Calculated properties

With LDA, we obtain for an SnS-type monolayer of SnS (at -2% strain along the armchair axis with the other axis held, in a form that is relaxed from a start with the two planes slid opposite ways, and the metals close together between the chalcogens, on the polar form's lattice) (remark: not checked against measurements; the gap closes, so it's sensitive to the k-mesh; it has no polar well) an energy referenced to the polar state of 526.73 meV per 4-atom cell.

Calculations on single-layer SnS-type SnSiSe2 with upper Si/Se and lower Sn/Se atoms (in a form that is relaxed from a start with the two planes slid opposite ways, and the metals close together between the chalcogens, on the polar form's lattice) with r²SCAN (remark: not checked against measurements; the gap closes away from the polar form, so it's sensitive to the k-mesh) yield an energy referenced to the polar state of -289.01 meV per 4-atom cell.